{"formula": "IrAg₃I₂Cl₆", "sg": "C2/m, no. 12", "xc": "r2SCAN+rVV10", "4d-projected local density of states at the Fermi level per eV per silver atom": 0.53, "5d-projected local density of states at the Fermi level per eV per iridium atom": 1.59, "5p-projected local density of states at the Fermi level per eV per iodine atom": 1.25, "3p-projected local density of states at the Fermi level per eV per chlorine atom": 0.42}
{"formula": "SnBa₈Ge₂", "sg": "C2/m, no. 12", "xc": "r²SCAN", "5d-projected local density of states at the Fermi level per eV per barium atom": 0.40, "5s-projected local density of states at the Fermi level per eV per tin atom": 0.014, "5p-projected local density of states at the Fermi level per eV per tin atom": 0.17, "4s-projected local density of states at the Fermi level per eV per germanium atom": 0.017, "4p-projected local density of states at the Fermi level per eV per germanium atom": 0.078}
{"formula": "HfCu6Zn6", "sg": "Immm", "xc": "r²SCAN", "5d-projected local density of states at the Fermi level per eV per hafnium atom": 1.77, "3d-projected local density of states at the Fermi level per eV per copper atom": 0.12, "3d-projected local density of states at the Fermi level per eV per zinc atom": 0.011}
{"formula": "Zn₇Ag₅Y", "sg": "Imm2, no. 44", "xc": "r²SCAN", "4d-projected local density of states at the Fermi level per eV per yttrium atom": 1.70, "4d-projected local density of states at the Fermi level per eV per silver atom": 0.056, "3d-projected local density of states at the Fermi level per eV per zinc atom": 0.007}
{"formula": "RhNiSr", "sg": "Imma, no. 74", "xc": "r²SCAN", "4d-projected local density of states at the Fermi level per eV per strontium atom": 0.15, "3d-projected local density of states at the Fermi level per eV per nickel atom": 0.85, "4d-projected local density of states at the Fermi level per eV per rhodium atom": 0.71}
{"formula": "Ba6PtAgAu", "sg": "P-31c", "xc": "r²SCAN", "5d-projected local density of states at the Fermi level per eV per barium atom": 0.51, "5d-projected local density of states at the Fermi level per eV per platinum atom": 0.039, "4d-projected local density of states at the Fermi level per eV per silver atom": 0.009, "5d-projected local density of states at the Fermi level per eV per gold atom": 0.014}
{"formula": "ZnWHf₂", "sg": "P4/mmm, no. 123", "xc": "r²SCAN", "5d-projected local density of states at the Fermi level per eV per hafnium atom": 0.71, "5d-projected local density of states at the Fermi level per eV per tungsten atom": 0.77, "3d-projected local density of states at the Fermi level per eV per zinc atom": 0.018}
{"formula": "Al₃Ga₄PdLa₂", "sg": "P-4m2, no. 115", "xc": "r²SCAN", "5d-projected local density of states at the Fermi level per eV per lanthanum atom": 0.49, "4f-projected local density of states at the Fermi level per eV per lanthanum atom": 0.10, "4d-projected local density of states at the Fermi level per eV per palladium atom": 0.23, "4s-projected local density of states at the Fermi level per eV per gallium atom": 0.051, "4p-projected local density of states at the Fermi level per eV per gallium atom": 0.27, "3p-projected local density of states at the Fermi level per eV per aluminum atom": 0.16}
{"formula": "LaSe₂S", "sg": "Cmcm, no. 63", "xc": "r2SCAN+rVV10", "5d-projected local density of states at the Fermi level per eV per lanthanum atom": 0.015, "4f-projected local density of states at the Fermi level per eV per lanthanum atom": 0.013, "4p-projected local density of states at the Fermi level per eV per selenium atom": 0.29, "3p-projected local density of states at the Fermi level per eV per sulfur atom": 0.018}
{"formula": "Pd8SnTe2", "sg": "Cm", "xc": "r²SCAN", "4d-projected local density of states at the Fermi level per eV per palladium atom": 0.25, "5s-projected local density of states at the Fermi level per eV per tin atom": 0.070, "5p-projected local density of states at the Fermi level per eV per tin atom": 0.31, "5s-projected local density of states at the Fermi level per eV per tellurium atom": 0.057, "5p-projected local density of states at the Fermi level per eV per tellurium atom": 0.44}
{"formula": "Mg2Ga", "sg": "P-62c", "xc": "r²SCAN", "4s-projected local density of states at the Fermi level per eV per gallium atom": 0.066, "4p-projected local density of states at the Fermi level per eV per gallium atom": 0.47}
{"formula": "Pt₄NiLa₇", "sg": "Cm, no. 8", "xc": "r²SCAN", "5d-projected local density of states at the Fermi level per eV per lanthanum atom": 0.94, "4f-projected local density of states at the Fermi level per eV per lanthanum atom": 0.10, "3d-projected local density of states at the Fermi level per eV per nickel atom": 0.20, "5d-projected local density of states at the Fermi level per eV per platinum atom": 0.083}
{"formula": "L10 PdAu", "sg": "P4/mmm", "xc": "r²SCAN", "4d-projected local density of states at the Fermi level per eV per palladium atom": 0.63, "5d-projected local density of states at the Fermi level per eV per gold atom": 0.13}
{"formula": "IrSr₃", "sg": "Cmcm, no. 63", "xc": "r2SCAN+rVV10", "4d-projected local density of states at the Fermi level per eV per strontium atom": 0.48, "5d-projected local density of states at the Fermi level per eV per iridium atom": 0.28}
{"formula": "MnNbSi", "sg": "P4/nmm, no. 129", "xc": "r²SCAN", "4d-projected local density of states at the Fermi level per eV per niobium atom": 0.74, "3d-projected local density of states at the Fermi level per eV per manganese atom": 0.54, "3p-projected local density of states at the Fermi level per eV per silicon atom": 0.080}
{"formula": "AuLiCsSb", "sg": "R3m, no. 160", "xc": "r2SCAN+rVV10", "5d-projected local density of states at the Fermi level per eV per gold atom": 0.013, "5s-projected local density of states at the Fermi level per eV per antimony atom": 0.001, "5p-projected local density of states at the Fermi level per eV per antimony atom": 0.055}
{"formula": "AuPd₃La₂P₄", "sg": "P-4m2, no. 115", "xc": "r²SCAN", "5d-projected local density of states at the Fermi level per eV per lanthanum atom": 0.24, "4f-projected local density of states at the Fermi level per eV per lanthanum atom": 0.088, "4d-projected local density of states at the Fermi level per eV per palladium atom": 0.22, "5d-projected local density of states at the Fermi level per eV per gold atom": 0.10, "3p-projected local density of states at the Fermi level per eV per phosphorus atom": 0.27}
{"formula": "Ni5Ga2Si", "sg": "I4/mmm", "xc": "r²SCAN", "3d-projected local density of states at the Fermi level per eV per nickel atom": 0.46, "4s-projected local density of states at the Fermi level per eV per gallium atom": 0.026, "4p-projected local density of states at the Fermi level per eV per gallium atom": 0.22, "3p-projected local density of states at the Fermi level per eV per silicon atom": 0.24}
{"formula": "Ag₂Pd₂Ca₃", "sg": "Cmmm, no. 65", "xc": "r²SCAN", "3d-projected local density of states at the Fermi level per eV per calcium atom": 0.36, "4d-projected local density of states at the Fermi level per eV per palladium atom": 0.13, "4d-projected local density of states at the Fermi level per eV per silver atom": 0.033}
{"formula": "HfPd6Ga", "sg": "P4/mmm", "xc": "r²SCAN", "5d-projected local density of states at the Fermi level per eV per hafnium atom": 0.21, "4d-projected local density of states at the Fermi level per eV per palladium atom": 0.23, "4s-projected local density of states at the Fermi level per eV per gallium atom": 0.033, "4p-projected local density of states at the Fermi level per eV per gallium atom": 0.15}
{"formula": "AlZn₂La₈", "sg": "C2/m, no. 12", "xc": "r²SCAN", "5d-projected local density of states at the Fermi level per eV per lanthanum atom": 0.98, "4f-projected local density of states at the Fermi level per eV per lanthanum atom": 0.11, "3d-projected local density of states at the Fermi level per eV per zinc atom": 0.015, "3p-projected local density of states at the Fermi level per eV per aluminum atom": 0.31}
{"formula": "Ca2Pd6Zn9", "sg": "P6/mmm", "xc": "r²SCAN", "3d-projected local density of states at the Fermi level per eV per calcium atom": 0.42, "4d-projected local density of states at the Fermi level per eV per palladium atom": 0.13, "3d-projected local density of states at the Fermi level per eV per zinc atom": 0.008}
{"formula": "Zn₂MgLa₃", "sg": "P4/mmm, no. 123", "xc": "r²SCAN", "5d-projected local density of states at the Fermi level per eV per lanthanum atom": 1.43, "4f-projected local density of states at the Fermi level per eV per lanthanum atom": 0.12, "3d-projected local density of states at the Fermi level per eV per zinc atom": 0.021}
{"formula": "Ga₄ZnAg", "sg": "P2/c, no. 13", "xc": "r²SCAN", "4d-projected local density of states at the Fermi level per eV per silver atom": 0.068, "3d-projected local density of states at the Fermi level per eV per zinc atom": 0.011, "4s-projected local density of states at the Fermi level per eV per gallium atom": 0.096, "4p-projected local density of states at the Fermi level per eV per gallium atom": 0.30}
{"formula": "Rh₂Y₃La₂", "sg": "C2/m, no. 12", "xc": "r²SCAN", "5d-projected local density of states at the Fermi level per eV per lanthanum atom": 1.18, "4f-projected local density of states at the Fermi level per eV per lanthanum atom": 0.10, "4d-projected local density of states at the Fermi level per eV per yttrium atom": 0.82, "4d-projected local density of states at the Fermi level per eV per rhodium atom": 0.19}
{"formula": "Al₅Cu₂Ca", "sg": "Immm, no. 71", "xc": "r²SCAN", "3d-projected local density of states at the Fermi level per eV per calcium atom": 0.21, "3d-projected local density of states at the Fermi level per eV per copper atom": 0.062, "3p-projected local density of states at the Fermi level per eV per aluminum atom": 0.24}
{"formula": "TlNiO3", "sg": "Pnma", "xc": "r2SCAN+U", "6s-projected local density of states at the Fermi level per eV per thallium atom": 0.003, "6p-projected local density of states at the Fermi level per eV per thallium atom": 0.005, "3d-projected local density of states at the Fermi level per eV per nickel atom": 0.18, "2p-projected local density of states at the Fermi level per eV per oxygen atom": 0.16}
{"formula": "CoHoGe", "sg": "Pnma, no. 62", "xc": "r²SCAN", "5d-projected local density of states at the Fermi level per eV per holmium atom": 0.70, "3d-projected local density of states at the Fermi level per eV per cobalt atom": 1.19, "4s-projected local density of states at the Fermi level per eV per germanium atom": 0.027, "4p-projected local density of states at the Fermi level per eV per germanium atom": 0.43}
{"formula": "RuV₃Ti₂", "sg": "P6₃/mmc, no. 194", "xc": "r²SCAN", "3d-projected local density of states at the Fermi level per eV per titanium atom": 0.40, "3d-projected local density of states at the Fermi level per eV per vanadium atom": 0.60, "4d-projected local density of states at the Fermi level per eV per ruthenium atom": 0.12}
{"formula": "RuCo₂La", "sg": "R-3m, no. 166", "xc": "r²SCAN", "5d-projected local density of states at the Fermi level per eV per lanthanum atom": 0.44, "4f-projected local density of states at the Fermi level per eV per lanthanum atom": 0.062, "3d-projected local density of states at the Fermi level per eV per cobalt atom": 0.93, "4d-projected local density of states at the Fermi level per eV per ruthenium atom": 0.45}
{"formula": "SnAg₁₄Mg", "sg": "P4/mmm, no. 123", "xc": "r²SCAN", "4d-projected local density of states at the Fermi level per eV per silver atom": 0.036, "5s-projected local density of states at the Fermi level per eV per tin atom": 0.087, "5p-projected local density of states at the Fermi level per eV per tin atom": 0.43}
{"formula": "Pt₉Ca₂Sr", "sg": "R-3m, no. 166", "xc": "r²SCAN", "4d-projected local density of states at the Fermi level per eV per strontium atom": 0.15, "3d-projected local density of states at the Fermi level per eV per calcium atom": 0.087, "5d-projected local density of states at the Fermi level per eV per platinum atom": 0.51}